First-principles data

DFT-r2SCAN run on Ba2LaO6Sb [No. 148] finished: atomic volume = 16.1 Å³ per atom